Simulation summary

HSE06+D3 run on As1 Ca1 I1 Zn1 in R-3m, no. 166 finished: calculated band gap = 1.5 eV
PET-OMat-S (machine-learned potential) run on Au4 Mg3 Sn1 in Im-3m, no. 229 finished: volume = 19 Å³ per atom
HSE06 hybrid DFT run on Cs3 In1 O6 Tl2 in C2/m, no. 12 finished: calculated band gap = 2.4 eV
r2SCAN meta-GGA run on As2 O8 Pt1 Sr1 in C2/m, no. 12 (remark: without LO-TO splitting) finished: highest zone-center phonon frequency = 926 cm⁻¹